We ran rigid-ion Morse (force field) on BaSrZrTiO6 (space group Pmmm) and found that its V/N is 13.5 Å^3/atom.